First-principles data

Crystal, Space group, Case, Theory, Result
Sc2VAsO8, I-4m2, -, r²SCAN, volume 11.7 Å³ per atom
YScGe2, Pmc21, "neutral Sc on the Y site (Sc_Y), 32-atom supercell, elemental reference states", r²SCAN, formation energy 0.17 eV